Computed values

compound; space group; theory; result
strontium palladium phosphide (Sr₃PdP₄); Immm; DFT (r2SCAN); "real permittivity ε′ at 633 nm 5.7; imaginary relative permittivity (2nk) at 633 nm 3.8"
C₁₃H₉CoN₅O₅; C2/c; hybrid DFT (HSE06); theoretical E_g (direct) 3.95 eV
ScTi6Sn4; R-3m; DFT (r2SCAN); "EFG V_zz (Sc) -2.48 ×10²¹ V/m²; EFG asymmetry parameter η at the Sc site 0.00; Sc NQCC (absolute value) 13.2 MHz; highest pure quadrupole resonance frequency of scandium 2.82 MHz; EFG V_zz (Ti) -3.58 ×10²¹ V/m²; EFG asymmetry parameter η at the Ti site 0.03"
Sc-Fe-Ag compound Sc₄FeAg₃; P4/mmm; DFT (r2SCAN); "interband part of Im ε(ω) at a photon energy of 3 eV 9.1; interband part of Im ε(ω) at a photon energy of 5 eV 5.4"